Br2 Sn1 [#62], neutral V_Br (2-fold site), 24-site supercell by r2SCAN+rVV10 => mean outward shift of the defect site's first shell of neighbours -0.237 Å, largest shift of a host atom 0.257 Å
orthorhombic Cu2GeSe3(010) surface, d_slab = 5.8 Å by DFT (PBEsol) => work function 4.89 eV
Al2 Ni2 Pt1 Ru1(110) surface [#99], d_slab = 9.9 Å by optB86b-vdW => density of states within about 0.2 eV of the Fermi level 0.882 states/eV per atom
ScZn2Ge [P4/mmm], neutral H interstitial, 32-atom cell, from the pure elements by r2SCAN+rVV10 (remark: doubtful) => defect formation energy 0.31 eV
B1 Ca3 Ir2(100) surface [#15], d_slab = 13.4 Å by r2SCAN+D3(BJ)-ATM => surface energy 1.28 J/m²
ordered Ta2W0.5Mo0.5 [#123] by PET-MAD-S 1.6 (machine-learned potential) => shear modulus (Hill average) 67.32 GPa, Young's modulus (Hill average) 177.7 GPa, elastic constant C11 248.4 GPa, elastic constant C12 124.3 GPa, elastic constant C13 125.8 GPa, elastic constant C33 233.3 GPa
AuAsS4 [P-1], Ge substituting for As, 16.7% Ge by r2SCAN+D3(BJ) (remark: doubtful) => net spin moment of the cell 0.252 μB, largest spin moment on one atom 0.064 μB
Co3 Fe6 Mn1 Ni6 [#107] by DFT (PBEsol) => volume 10.7 Å³ per atom